| compound | space group | method | remark | highest phonon wavenumber at q = 0 (without LO–TO splitting) [1/cm] |
|---|---|---|---|---|
| rhombohedral La4Zn2In | R-3m, no. 166 | PBEsol | without LO-TO splitting | 143 |